Computed values

HISS gives interstitial F in amorphous InGaZnO4 of low density (4.75 g/cm³) (at a site where it rests at charge -1 as a fluoride ion, with F bonded to Zn at 2.02 Å, In at 2.17 Å, Fermi level at the conduction band minimum, against ½F2) (remark: a learned potential made the glass; not checked against measurements; one site in one model) an E^f (q = -1) of -4.26 eV. optB88-vdW//r²SCAN+rVV10 predicts that bis(diethylamino)silane adsorbed on a-SiO2 (4.1 OH/nm²) (1.45 nm² periodic slab model) (remark: not checked against measurements; one patch of a glass that a learned potential made; the reference surface relaxed to a lower form; the slab has a lower form) has an adsorption energy of the intact molecule, negative when bound of -1.46 eV. r²SCAN ΔSCF on r²SCAN+rVV10 geometries gives an N atom (in C6H19N2Si, which has no bond to the surface; bonded to 2 C and Si) of reacted SiMe2(NMe2)2 (turned into C6H19N2Si (with H from the slab, with no bond to the surface)) on Ru(0001), with a full layer of H in fcc hollows (coverage 0.99 per nm²) (remark: its lab check passed, but had no case like this; other products may be lower; the hole is probably overscreened in this small cell; a charge-transfer final state, so the main line may lie higher) a N 1s BE (vs. EF, one-point calibration to experiment) of 400.41 eV. optB88-vdW//rev-vdW-DF2 gives the reaction Mo(C2H5)Cl3* + H* → MoCl3* + C2H6* on Mo(110) (remark: this method puts whole depositions too far uphill; a bond is so stretched that an adsorbate may be little more than its pieces) a ΔEr (each adsorbed species calculated separately) of 0.88 eV. DFT-HSE06 predicts that tin at the yttrium position (Sn_Y) in rhombohedral YOF [No. 166] has a shortest Sn–O bond length, q = +1 of 2.00 Å, a distance of the Sn atom from the lattice site, charge +1 of 0.15 Å, a shortest Sn–O bond length, q = -1 of 2.21 Å and a distance of the Sn atom from the lattice site, charge -1 of 0.10 Å. transition-state theory on optB88-vdW//r²SCAN+rVV10 predicts that the reaction O-H* + Hf(NMe2)4 → O-Hf(NMe2)3* + HNMe2 (Hf(NMe2)4 = tetrakis(dimethylamido)hafnium) at a full inhibitor layer of 1,3-dimethylimidazol-2-ylidene (bound by IMe + H* → C5H9N2*; 0.8 per nm²) on a-HfO2 (6.7 OH/nm²) (lateral cell area 1.19 nm², under 10 Pa of gas) (remark: not checked against measurements; crowded by its periodic images; one patch of a glass that a learned potential made; with estimated vibrations) has a log10 of the net rate per site in s⁻¹ at 150 °C, ignoring competing reactions of 4.1, a log10 of the net rate per site in s⁻¹ at 250 °C, ignoring competing reactions of 4.1 and a log10 of the net rate per site in s⁻¹ at 350 °C, ignoring competing reactions of 4.0. HSE06 (relaxed in HSE06) gives the N-for-O substitution in amorphous Ga-Zn oxide with 1 Ga to every 1 Zn (3-fold O site, pre-defect distances 1.84/1.86 Å to Ga and 1.94 Å to Zn) (remark: a learned potential made the glass; not checked against measurements, and a related check on crystals missed; one site in one model) an E_CBM - E(+/0) of 1.43 eV, an E_CBM - E(0/-) of 0.81 eV, an E(+/-) - E_VBM of 1.47 eV, an E(+/0) - E_VBM of 1.16 eV and an E(0/-) - E_VBM of 1.78 eV. DFT-r2SCAN gives a Zn atom (bonded to 5 O at 1.96 to 2.19 Å) in a-InGaZnO (In:Ga:Zn = 1:3:6) (quenched structure 4, no defects) (remark: such values missed their lab check; a learned potential made the glass) a ⁶⁷Zn C_Q of 21.7 MHz and an EFG asymmetry parameter η of 0.45. ωB97X-D3(BJ) predicts that gaseous Zn(C2H5)Br has a permanent dipole moment of 2.51 D. optB88-vdW//rev-vdW-DF2 gives Rh(cod)Cp adsorbed on Rh(111) (cod: 1,5-cyclooctadiene) (remark: the same calculation in rev-vdW-DF2 missed its lab check on binding energies) a harmonic ΔG_ads at 200 °C, 10 Pa of -0.15 eV, a harmonic ΔG_ads at 300 °C, 10 Pa of 0.13 eV and a harmonic ΔG_ads at 400 °C, 10 Pa of 0.40 eV. r²SCAN+rVV10 predicts that the reaction Mo(NMe2)4 → Mo(NMe2)3* + NMe2* (opening one of the surface's Si-Si bonds; Mo(NMe2)4 = tetrakis(dimethylamido)molybdenum) on H-passivated Si(100)-2×1 with each dimer atom bonded to one H (1.18 nm² periodic slab model) (remark: this method missed its lab check on barriers; a higher saddle may lie on the way; a structure isn't fully relaxed; an electron probably moves on adsorption; an unconfirmed saddle) has an activation energy Ea referenced to the adsorbed state of 1.03 eV. DFT-HSE06 predicts that C on Si's site next to P on Si's site in β-Si3N4 [P63/m] (charge 0, spin 1/2, about C1 symmetry, nucleus: Si with 4 N at 1.72 to 1.76 Å, 2.73 Å from the atom with the most spin) has a spin density integrated over the atom's Voronoi cell of 0.014 electrons, a s-projected spin magnetization within the atom's PAW sphere of 0.005 electrons, an integrated p spin density inside the atomic PAW sphere of 0.006 electrons and a d-orbital spin population in the atom's PAW sphere of 0.002 electrons.